Computed values

crystal	space group	theory	ρ [g/cm^3]	nearest-neighbor distance averaged over all atoms [angstrom]	unit-cell parameter a [angstrom]	lattice constant c [angstrom]	mean distance between the selenium site and the 6 closest atoms [angstrom]
H1 Se2 Ta1	R3m, no. 160	r²SCAN+D3(BJ)	8.367	2.304	3.420	19.98	2.635